## PtSi4C4Sn in P3m1, #156
PET-OMat-S (machine-learned potential) results
lowest q = 0 optical phonon frequency ν_opt (minus sign if imaginary): 50.33 1/cm

## corundum-type In2O3
PBEsol results
lowest q = 0 optical phonon frequency ν_opt (minus sign if imaginary): 121.8 1/cm

## AlAg2 in I4/mmm
PET-OMAD-S (machine-learned potential) results
lowest q = 0 optical phonon frequency ν_opt (minus sign if imaginary): 126.3 1/cm

## KAgF2 in P6_3/mmc, #194
PET-MAD-S 1.6 (machine-learned potential) results
lowest q = 0 optical phonon frequency ν_opt (minus sign if imaginary): 32.17 1/cm